- platinum palladium silicide (PtPdSi$_{2}$) in Pmc2$_{1}$, +3% biaxial strain parallel to (001): AM05 D(E) averaged from about 0.2 eV below to about 0.2 eV above E$_{F}$ 0.276 states/eV per atom
- SnGeSi2O8 in C2, +2% biaxial strain in the (010) plane, other dimensions held: GGA-PBE calculated minimum direct energy gap 3.298 eV
- ZnBe$_{3}$S$_{3}$Se in R3m: r²SCANh calculated E$_{g}$ 2.45 eV
- ZnCd3Te4 in P-43m, -3.6% uniaxial strain along [110]: GGA-PBE (remark: without LO-TO splitting) highest phonon wavenumber at q = 0 (without LO–TO splitting) 200 cm^-1